[r2SCAN meta-GGA] Zr5SnSb3 (Cmcm, #63): atomic volume = 22.3 Å³/atom
[r2SCAN+U] Na6Ni3Sn7O20 (Pm, #6): ρ = 5.67 g/cm^3, decomposition energy ΔEd (compound minus competing phases) = 88 meV atom⁻¹
[HSEsol] CsPd2Se2 (R-3m, #166): theoretical direct band gap = 1.72 eV, ρ = 5.99 g/cm^3, decomposition energy ΔEd (compound minus competing phases) = 39 meV atom⁻¹
[r2SCAN+rVV10] Na2MnGe2Se6 (I4/mcm): magnetic moment per atom = 0.00 μ_B/atom